Simulation summary

Within PBE0-D3(BJ) on r2SCAN+rVV10 geometries, the reaction P=O + HF → P(F)-OH of one molecule with one P=O bond in phosphosilicate glass with one P to eight Si (modelled as Si32P4O74) (at one 1.45 Å bond picked for a low transition state, with the attacked P bonded to 4 O, and the double bond's O to 1 P) (remark: barely checked against measurements; the glass is a bond-switching model; other bonds change too; probably about 0.2 eV too low, to judge by coupled cluster on molecules; the highest of 2 saddles) is found to have an energy of the activated complex relative to the free gas and the bare glass of 0.17 eV and a ΔE‡ relative to the molecule's lowest minimum beside the bond of 0.64 eV.

Within HSE06-D3(BJ)//r2SCAN+rVV10, the reaction O-[C5H15N2Si]* + HfCl4 → O-HfCl3* + [C5H15N2Si]Cl at a full inhibitor layer of tris(dimethylamino)(methyl)silane (bound by SiMe(NMe2)3 + H* → SiC5H15N2* + C2H7N; 1.4 per nm²) on amorphous SiO<sub>2</sub> surface bearing 4.1 OH groups per nm² (surface cell area 1.45 nm²) (remark: not checked against measurements; an unconfirmed saddle; one patch of a glass that a learned potential made; other bonds change too; the slab has a lower form) is found to have a transition-state energy referenced to the reactants at infinite separation of 0.69 eV and an activation barrier relative to the adsorbed state of 1.57 eV.

The reaction O-H* + MoOF4 → O-MoOF3* + HF on TiN(111) + 1 ML O (next-layer N sites) + 1/3 ML H (on O) (surface cell area 0.93 nm²) was studied in rev-vdW-DF2//r2SCAN+rVV10 (remark: r2SCAN+rVV10 missed its lab check on barriers), where its transition-state energy referenced to the reactants at infinite separation equals -0.97 eV.

Within r2SCAN+rVV10, the reaction Mo(CO)6 → Mo(CO)5* + CO* at a full inhibitor layer of butanal (bound by butanal → C4H7O* + ½ H2; 5.9 per nm²) on bare Mo(110) surface (surface cell area 1.54 nm²) (remark: not checked against measurements; from a constrained structure, not a true saddle) is found to have a transition-state energy referenced to the reactants at infinite separation of 4.35 eV, an activation barrier relative to the adsorbed state of 4.86 eV and a shift of the transition-state energy by the inhibitor, inhibited less uninhibited surface, each at its best site of 9.67 eV.